Relaxed structures from a DFT study of interstitial Ta at the perfect screw dislocation in Si (Fd-3m)

They can include metastable forms and reference structures, such as a clean host or a free molecule. Learned potentials proposed many of the starting structures, and made any amorphous part.

The defect in the dipole's cell (Si576Ta, charge -3), relaxed in r2SCAN:
577
Lattice="20.3435 -18.8596 1.9249 19.8426 18.8596 -1.9245 0 0 15.3992" pbc="T T T"
Si 28.891 9.826 -0.935
Si 13.278 6.606 -0.65
Si 13.282 8.961 -0.727
Si 26.656 9.081 -0.717
Si 15.506 9.758 -0.581
Si 15.506 12.112 -0.561
Si 24.412 13.011 -0.568
Si 17.762 5.868 -0.478
Si 24.438 5.928 -0.52
Si 19.98 6.678 -0.456
Si 19.973 9.034 -0.504
Si 22.194 9.844 -0.533
Si 22.19 12.202 -0.486
Si 17.722 12.922 -0.466
Si 17.79 3.515 -0.33
Si 17.702 15.277 -0.336
Si 19.91 16.099 -0.298
Si 13.573 -0.459 0.047
Si 15.739 0.357 -0.03
Si 39.004 0.365 0.038
Si 19.833 18.45 -0.034
Si 26.824 -0.321 0.079
Si 5.59 0.439 0.086
Si 29.017 0.527 0.223
Si 24.682 -3.491 0.376
Si 13.517 -2.815 0.365
Si 5.481 2.782 0.363
Si 34.469 3.427 0.442
Si 26.907 -2.67 0.51
Si 32.245 2.573 0.631
Si 7.715 3.505 0.608
Si 11.312 -6.013 0.73
Si 11.328 -3.695 0.653
Si 7.71 5.879 0.695
Si 29.135 -6.701 0.798
Si 30.012 6.683 0.877
Si 9.924 9.013 0.94
Si 30.02 9.04 0.942
Si 9.926 6.65 1.029
Si 9.059 -6.675 1.06
Si 31.378 -6.02 1.063
Si 31.374 -3.697 1.084
Si 27.754 3.655 1.231
Si 27.769 5.985 1.184
Si 12.159 9.764 1.155
Si 33.612 -2.99 1.348
Si 12.203 2.674 1.332
Si 14.408 5.837 1.32
Si 25.545 9.858 1.251
Si 25.546 12.221 1.31
Si 14.377 12.904 1.347
Si 6.764 -2.663 1.387
Si 16.632 6.637 1.421
Si 23.323 6.708 1.413
Si 16.627 8.992 1.363
Si 23.319 9.066 1.376
Si 18.847 9.8 1.418
Si 4.546 -3.486 1.506
Si 25.567 2.792 1.545
Si 14.425 3.481 1.475
Si 21.104 5.9 1.478
Si 18.84 12.156 1.456
Si 21.057 12.965 1.459
Si 10.287 -0.551 1.608
Si 18.916 2.729 1.628
Si 21.128 3.543 1.614
Si 21.03 15.319 1.599
Si 33.32 -0.74 1.816
Si 23.385 -0.383 1.927
Si 2.183 0.414 1.915
Si 12.408 0.353 1.882
Si 18.996 0.38 1.903
Si 25.565 0.436 1.882
Si 16.789 -0.438 1.95
Si 6.674 -0.339 2.031
Si 35.528 0.282 1.962
Si 19.127 -16.139 2.211
Si 21.346 -15.317 2.219
Si 21.304 -3.545 2.205
Si 16.847 -2.79 2.187
Si 23.52 -2.731 2.245
Ta 30.831 -0.048 2.196
Si 21.342 -12.959 2.343
Si 19.1 -6.709 2.341
Si 21.321 -5.9 2.345
Si 14.633 -3.592 2.295
Si 35.579 2.658 2.324
Si 4.356 3.574 2.288
Si 16.862 -12.241 2.394
Si 23.564 -12.15 2.409
Si 16.873 -9.876 2.438
Si 23.577 -9.789 2.437
Si 19.098 -9.068 2.388
Si 14.642 -5.944 2.427
Si 14.633 -13.053 2.499
Si 25.825 -6.61 2.492
Si 28.142 -3.421 2.492
Si 10.161 -2.771 2.521
Si 12.414 -9.081 2.639
Si 25.799 -8.973 2.561
Si 12.424 -6.733 2.642
Si 28.06 -5.808 2.659
Si 8.815 2.862 2.652
Si 31.104 3.499 2.663
Si 31.129 5.868 2.741
Si 30.373 -2.529 2.829
Si 8.709 0.556 2.934
Si 28.894 9.839 2.92
Si 32.501 -6.744 3.046
Si 7.936 -5.859 3.049
Si 11.059 5.846 3.019
Si 28.836 2.899 3.14
Si 13.279 8.989 3.121
Si 7.949 -3.491 3.166
Si 11.064 3.481 3.169
Si 13.284 6.629 3.202
Si 26.664 6.719 3.165
Si 26.665 9.077 3.151
Si 28.654 0.6 3.338
Si 24.441 5.933 3.337
Si 19.972 9.029 3.343
Si 15.504 9.776 3.267
Si 22.192 9.838 3.312
Si 15.497 12.133 3.286
Si 24.409 13.001 3.27
Si 34.706 -3.6 3.365
Si 17.757 5.861 3.369
Si 19.976 6.672 3.39
Si 22.188 12.195 3.359
Si 17.716 12.935 3.384
Si 36.916 -2.796 3.523
Si 3.395 -2.718 3.485
Si 15.563 2.69 3.458
Si 17.78 3.505 3.514
Si 24.456 3.578 3.467
Si 17.694 15.292 3.513
Si 22.247 2.764 3.562
Si 19.904 16.104 3.554
Si 3.238 -0.379 3.826
Si 36.829 -0.444 3.791
Si 15.614 0.349 3.825
Si 22.305 0.413 3.831
Si 39.046 0.376 3.839
Si 19.82 18.454 3.827
Si 13.388 -0.465 3.928
Si 20.114 -0.409 3.852
Si 26.645 -0.385 3.869
Si 5.405 0.436 3.902
Si 32.458 0.711 4
Si 22.486 -16.096 4.112
Si 17.969 -3.574 4.124
Si 20.182 -2.76 4.099
Si 17.974 -15.382 4.168
Si 24.674 -3.505 4.223
Si 13.503 -2.807 4.213
Si 5.471 2.795 4.212
Si 17.987 -13.012 4.295
Si 24.69 -12.931 4.334
Si 20.213 -12.198 4.276
Si 20.221 -9.837 4.312
Si 22.446 -9.029 4.346
Si 15.766 -6.727 4.339
Si 22.45 -6.67 4.292
Si 17.986 -5.928 4.258
Si 26.913 -2.714 4.322
Si 34.527 3.587 4.307
Si 15.761 -9.083 4.376
Si 24.674 -5.864 4.376
Si 13.526 -12.234 4.465
Si 26.914 -12.144 4.496
Si 13.537 -9.881 4.518
Si 26.922 -9.785 4.501
Si 11.268 -3.523 4.468
Si 7.659 3.684 4.49
Si 29.161 -6.651 4.64
Si 11.273 -5.896 4.566
Si 32.287 2.939 4.569
Si 7.673 6.005 4.556
Si 29.151 -9.017 4.73
Si 30.359 -0.086 4.707
Si 30.008 6.678 4.738
Si 9.932 9.037 4.782
Si 30.017 9.037 4.794
Si 9.055 -6.658 4.917
Si 31.387 -5.886 4.907
Si 31.368 -3.517 4.851
Si 9.925 6.676 4.868
Si 12.157 9.81 4.997
Si 27.783 5.929 5.072
Si 25.533 9.875 5.096
Si 6.775 -2.697 5.206
Si 12.212 2.642 5.211
Si 27.777 3.569 5.175
Si 14.408 5.823 5.163
Si 16.627 8.992 5.205
Si 23.315 9.068 5.226
Si 25.534 12.229 5.16
Si 14.374 12.947 5.186
Si 4.553 -3.502 5.342
Si 33.571 -2.739 5.266
Si 14.432 3.462 5.328
Si 21.099 5.902 5.325
Si 16.631 6.633 5.268
Si 23.315 6.711 5.262
Si 18.849 9.801 5.264
Si 18.843 12.159 5.3
Si 21.063 12.97 5.306
Si 25.563 2.795 5.409
Si 21.038 15.328 5.443
Si 8.693 0.531 5.454
Si 18.909 2.727 5.472
Si 21.119 3.546 5.462
Si 6.572 -0.373 5.737
Si 33.63 -0.382 5.681
Si 18.977 0.377 5.727
Si 16.786 -0.443 5.752
Si 23.41 -0.375 5.799
Si 2.186 0.412 5.806
Si 35.813 0.384 5.784
Si 25.602 0.451 5.76
Si 12.31 0.32 5.876
Si 19.147 -16.133 6.042
Si 16.841 -2.791 6.026
Si 21.362 -15.32 6.056
Si 14.63 -3.596 6.139
Si 21.313 -3.533 6.055
Si 23.531 -2.721 6.096
Si 35.671 2.728 6.136
Si 4.353 3.569 6.142
Si 21.35 -12.964 6.187
Si 16.903 -12.174 6.243
Si 19.117 -9.038 6.238
Si 19.112 -6.687 6.193
Si 21.331 -5.886 6.196
Si 23.571 -12.159 6.257
Si 16.898 -9.828 6.288
Si 23.572 -9.803 6.285
Si 25.801 -6.655 6.341
Si 14.643 -5.949 6.268
Si 14.686 -12.94 6.358
Si 25.8 -9.018 6.407
Si 12.416 -6.724 6.446
Si 28.02 -3.501 6.379
Si 8.82 2.753 6.359
Si 12.409 -9.079 6.464
Si 28.029 -5.867 6.512
Si 10.169 -2.878 6.513
Si 31.098 3.598 6.563
Si 31.124 5.94 6.636
Si 30.28 -2.88 6.826
Si 10.273 -0.572 6.783
Si 28.89 9.833 6.772
Si 32.494 -6.683 6.888
Si 7.92 -5.856 6.907
Si 11.042 5.846 6.856
Si 13.279 8.977 6.946
Si 7.918 -3.492 7.046
Si 30.434 -0.564 6.991
Si 11.032 3.479 6.988
Si 13.277 6.617 7.034
Si 26.64 6.754 6.992
Si 26.652 9.098 6.989
Si 28.899 2.788 7.096
Si 15.5 9.777 7.103
Si 15.497 12.14 7.117
Si 24.414 13.01 7.128
Si 34.697 -3.546 7.204
Si 17.766 5.862 7.215
Si 24.43 5.937 7.185
Si 19.982 6.677 7.241
Si 19.976 9.034 7.191
Si 22.196 9.844 7.164
Si 22.192 12.202 7.21
Si 17.718 12.934 7.227
Si 3.413 -2.72 7.327
Si 15.581 2.692 7.313
Si 24.44 3.582 7.322
Si 36.918 -2.772 7.375
Si 22.231 2.766 7.41
Si 17.792 3.51 7.367
Si 17.697 15.29 7.355
Si 19.91 16.104 7.398
Si 13.576 -0.46 7.748
Si 3.36 -0.378 7.684
Si 20.065 -0.408 7.697
Si 26.657 -0.37 7.747
Si 36.882 -0.423 7.681
Si 15.744 0.354 7.669
Si 22.258 0.414 7.668
Si 32.493 0.363 7.665
Si 39.068 0.39 7.712
Si 19.843 18.454 7.666
Si 5.587 0.437 7.783
Si 20.173 -2.758 7.946
Si 22.482 -16.095 7.968
Si 18.04 -15.33 8.005
Si 17.96 -3.567 7.973
Si 18.018 -12.975 8.139
Si 20.237 -12.177 8.122
Si 22.45 -6.665 8.143
Si 17.982 -5.92 8.109
Si 24.653 -3.507 8.082
Si 13.519 -2.816 8.065
Si 28.749 0.587 8.078
Si 5.48 2.781 8.061
Si 34.532 3.494 8.126
Si 24.689 -12.935 8.193
Si 20.233 -9.822 8.16
Si 15.764 -9.069 8.229
Si 22.454 -9.022 8.195
Si 15.761 -6.716 8.193
Si 24.672 -5.866 8.226
Si 26.874 -2.701 8.215
Si 13.53 -12.193 8.326
Si 32.312 2.687 8.281
Si 7.714 3.502 8.306
Si 26.906 -12.136 8.394
Si 13.532 -9.837 8.374
Si 26.914 -9.786 8.38
Si 11.314 -6.012 8.431
Si 11.329 -3.694 8.353
Si 7.709 5.876 8.393
Si 29.153 -6.676 8.501
Si 29.15 -9.039 8.587
Si 30.003 6.724 8.611
Si 9.926 9.005 8.637
Si 9.926 6.644 8.725
Si 30.018 9.072 8.664
Si 9.059 -6.67 8.762
Si 31.383 -5.934 8.806
Si 31.389 -3.574 8.849
Si 12.167 9.738 8.842
Si 27.756 6.026 8.899
Si 12.201 2.673 9.028
Si 27.748 3.704 8.972
Si 14.409 5.833 9.004
Si 16.63 8.984 9.04
Si 25.541 9.868 8.957
Si 25.543 12.228 9.013
Si 14.388 12.891 9.043
Si 6.765 -2.666 9.085
Si 16.633 6.631 9.107
Si 23.318 6.713 9.119
Si 23.316 9.07 9.079
Si 18.847 9.8 9.111
Si 18.841 12.156 9.147
Si 4.547 -3.487 9.202
Si 33.601 -2.798 9.165
Si 25.565 2.802 9.25
Si 14.424 3.478 9.167
Si 21.101 5.902 9.18
Si 21.057 12.966 9.155
Si 10.286 -0.551 9.306
Si 18.914 2.729 9.331
Si 21.124 3.546 9.321
Si 21.03 15.32 9.294
Si 33.559 -0.456 9.565
Si 23.339 -0.381 9.634
Si 2.19 0.413 9.617
Si 12.408 0.352 9.581
Si 18.989 0.382 9.619
Si 25.503 0.441 9.585
Si 35.755 0.364 9.637
Si 16.785 -0.436 9.659
Si 6.667 -0.342 9.732
Si 19.159 -16.118 9.896
Si 21.369 -15.306 9.912
Si 21.293 -3.542 9.906
Si 16.849 -2.787 9.889
Si 23.503 -2.726 9.948
Si 21.351 -12.951 10.041
Si 19.102 -6.7 10.041
Si 21.321 -5.896 10.046
Si 14.635 -3.588 9.997
Si 35.663 2.708 9.995
Si 4.355 3.568 9.99
Si 16.889 -12.21 10.091
Si 23.569 -12.151 10.108
Si 16.885 -9.854 10.136
Si 23.572 -9.794 10.137
Si 19.108 -9.055 10.087
Si 14.646 -5.939 10.13
Si 14.665 -13.005 10.194
Si 25.799 -6.636 10.195
Si 28.045 -3.501 10.238
Si 10.162 -2.771 10.221
Si 12.417 -9.069 10.348
Si 25.792 -8.99 10.263
Si 12.426 -6.724 10.347
Si 31.159 3.497 10.321
Si 28.034 -5.869 10.367
Si 8.81 2.857 10.352
Si 31.154 5.865 10.44
Si 28.778 0.591 10.53
Si 8.704 0.552 10.633
Si 28.891 9.852 10.637
Si 32.52 -6.776 10.736
Si 11.056 5.837 10.718
Si 7.936 -5.856 10.753
Si 30.28 -2.809 10.765
Si 28.907 2.893 10.816
Si 13.289 8.955 10.807
Si 7.949 -3.489 10.867
Si 11.061 3.475 10.867
Si 13.288 6.605 10.893
Si 26.657 6.736 10.878
Si 26.66 9.091 10.86
Si 15.515 9.739 10.949
Si 24.438 5.936 11.041
Si 19.968 9.03 11.041
Si 22.188 9.84 11.014
Si 15.521 12.084 10.96
Si 24.406 13.003 10.973
Si 34.724 -3.612 11.078
Si 17.753 5.863 11.066
Si 19.972 6.674 11.09
Si 22.185 12.197 11.059
Si 17.724 12.924 11.08
Si 36.93 -2.796 11.229
Si 3.395 -2.719 11.183
Si 15.56 2.693 11.157
Si 17.776 3.507 11.215
Si 24.458 3.58 11.175
Si 17.707 15.282 11.212
Si 22.249 2.765 11.267
Si 19.911 16.101 11.253
Si 3.229 -0.382 11.534
Si 36.881 -0.445 11.518
Si 26.771 -0.328 11.461
Si 15.61 0.353 11.531
Si 13.385 -0.463 11.63
Si 20.12 -0.404 11.569
Si 5.398 0.431 11.607
Si 22.315 0.416 11.557
Si 32.523 0.35 11.57
Si 39.08 0.378 11.559
Si 19.809 18.447 11.558
Si 30.414 -0.607 11.655
Si 22.486 -16.098 11.814
Si 17.968 -3.571 11.828
Si 20.18 -2.757 11.805
Si 18.035 -15.342 11.859
Si 24.655 -3.49 11.926
Si 13.504 -2.804 11.915
Si 5.464 2.788 11.916
Si 18.012 -12.986 11.994
Si 24.686 -12.939 12.036
Si 20.232 -12.181 11.977
Si 20.229 -9.824 12.013
Si 22.452 -9.021 12.048
Si 15.769 -6.725 12.042
Si 22.451 -6.661 11.993
Si 17.989 -5.925 11.961
Si 26.876 -2.671 12.033
Si 34.519 3.483 11.983
Si 15.767 -9.08 12.079
Si 24.673 -5.854 12.079
Si 32.304 2.672 12.148
Si 13.542 -12.23 12.165
Si 26.909 -12.16 12.197
Si 13.545 -9.877 12.223
Si 26.912 -9.806 12.203
Si 11.269 -3.519 12.17
Si 7.653 3.674 12.193
Si 11.273 -5.892 12.271
Si 7.666 5.991 12.259
Si 29.141 -9.056 12.434
Si 29.146 -6.699 12.352
Si 30.026 6.655 12.434
Si 9.927 9.009 12.489
Si 30.025 9.022 12.494
Si 9.054 -6.648 12.626
Si 31.405 -6.051 12.636
Si 9.919 6.654 12.571
Si 31.413 -3.733 12.657
Si 12.171 9.724 12.701
Si 27.819 3.542 12.846
Si 27.801 5.908 12.754
Si 25.528 9.879 12.803
Si 6.773 -2.697 12.907
Si 12.209 2.642 12.911
Si 14.406 5.823 12.868
Si 16.628 8.986 12.908
Si 23.31 9.069 12.927
Si 25.53 12.232 12.864
Si 14.406 12.826 12.87
Si 4.55 -3.501 13.043
Si 33.6 -2.87 13.011
Si 14.43 3.463 13.03
Si 21.095 5.903 13.027
Si 16.63 6.63 12.97
Si 23.312 6.711 12.965
Si 18.848 9.797 12.966
Si 18.845 12.154 13.002
Si 21.063 12.969 13.008
Si 25.595 2.791 13.099
Si 21.04 15.325 13.146
Si 8.691 0.529 13.155
Si 18.907 2.731 13.174
Si 21.118 3.548 13.163
Si 33.646 -0.522 13.41
Si 6.57 -0.374 13.438
Si 18.979 0.38 13.436
Si 25.746 0.454 13.438
Si 16.787 -0.44 13.457
Si 23.509 -0.366 13.487
Si 35.798 0.339 13.502
Si 2.177 0.407 13.523
Si 12.306 0.321 13.577
Si 16.841 -2.789 13.73
Si 19.152 -16.131 13.752
Si 21.365 -15.321 13.764
Si 14.63 -3.597 13.841
Si 21.313 -3.53 13.759
Si 23.532 -2.713 13.805
Si 4.345 3.564 13.847
Si 21.349 -12.965 13.892
Si 16.884 -12.215 13.945
Si 19.108 -9.053 13.94
Si 19.109 -6.696 13.896
Si 21.331 -5.887 13.899
Si 35.643 2.681 13.851
Si 23.569 -12.163 13.96
Si 16.886 -9.856 13.99
Si 23.568 -9.807 13.986
Si 25.792 -6.665 14.039
Si 14.643 -5.95 13.971
Si 14.662 -13.016 14.053
Si 25.794 -9.027 14.108
Si 12.417 -6.726 14.147
Si 28.011 -3.516 14.06
Si 30.317 -0.621 14.097
Si 8.819 2.75 14.061
Si 12.412 -9.083 14.167
Si 28.013 -5.883 14.21
Si 10.167 -2.877 14.214
Si 31.147 3.47 14.204
Si 31.148 5.845 14.302
Si 30.272 -2.92 14.489
Si 10.271 -0.572 14.485
Si 32.524 -6.802 14.6
Si 7.916 -5.849 14.612
Si 11.041 5.841 14.563
Si 7.916 -3.487 14.748
Si 11.03 3.475 14.692
Si 26.653 6.732 14.682
Si 28.943 2.744 14.753
Si 34.765 -3.706 14.878
Si 3.413 -2.72 15.029
Si 15.579 2.697 15.016
Si 24.453 3.571 15.011
Si 36.928 -2.809 15.077
Si 22.242 2.763 15.103
Si 32.276 0.242 15.228
Si 36.799 -0.466 15.433
Si 3.363 -0.378 15.39
Si 20.1 -0.408 15.389
Si 22.311 0.41 15.352
Si 20.176 -2.758 15.649
Si 22.473 -16.1 15.678
Si 18.016 -15.354 15.713
Si 17.962 -3.569 15.674
Si 18.005 -12.997 15.845
Si 20.226 -12.187 15.825
Si 22.458 -6.662 15.844
Si 17.98 -5.925 15.81
Si 24.683 -12.942 15.896
Si 20.229 -9.83 15.862
Si 15.76 -9.083 15.929
Si 22.452 -9.021 15.896
Si 15.76 -6.726 15.892
Si 24.682 -5.853 15.926
Si 13.529 -12.228 16.018
Si 26.898 -12.146 16.096
Si 13.531 -9.862 16.07
Si 26.904 -9.799 16.08
Si 29.135 -9.056 16.286
